DFT results

* La1 O4 Ta1 (P2_1/c): DFT-r2SCAN bulk modulus B 136 GPa
* Fe3 Ta4 (I4/mmm): DFT-r2SCAN Fe–Fe nearest-neighbor distance 2.59 Å, distance between the nearest tantalum and iron atoms 2.63 Å
* B4 Ba5 F2 O12 Zn2 (C2/c): DFT-r2SCAN bulk modulus B 70 GPa
* Mn1 Ni1 S4 V1 (Imma): DFT-r2SCAN Ni 3d PDOS at E_F (states/eV/Ni atom) 0.52, Mn 3d PDOS at E_F (states/eV/Mn atom) 0.12, V 3d PDOS at E_F (states/eV/V atom) 0.59, S 3p PDOS at E_F (states/eV/S atom) 0.13
* Ba1 Mg2 Pd3 (P6/mmm): DFT-r2SCAN volume-normalized absorption cross section of a small nanosphere in water (400–700 nm) 26 μm²/μm³, volume-normalized absorption cross section of a small nanosphere in water (700–1350 nm) 4.3 μm²/μm³
* Br3 Na1 Rb2 (C2/c): r2SCAN+rVV10 distance between the nearest sodium and bromine atoms 3.03 Å, distance between the nearest rubidium and bromine atoms 3.32 Å
* Ag1 S2 Sb1 (Pnma): DFT-r2SCAN calculated bandgap energy 1.48 eV [observed: Ag1 S2 Sb1 (phase not stated): band gap 1.73 eV]
* Ag1 In8 Mg2 (P4/mmm): DFT-r2SCAN interband contribution to ε_2 at 3 eV 4.8, interband contribution to ε_2 at 5 eV 1.1